[VO(O2)(OH)(H2O)3] dissolved in water (distorted pentagonal bipyramidal, singlet, ligand bound by 2 O; ligand, in any protonation state: peroxide) was studied in ωB97M-V/SMD//B3LYP-D4 with no outer waters, where its Wiberg bond index (WBI) for V–O(ligand) equals 0.73, its vanadium–oxo Wiberg bond order (WBO) equals 2.06, its WBO(V–OH) equals 0.65, its minimum V–water Wiberg bond order equals 0.12 and its highest WBI among the V–H2O bonds equals 0.29.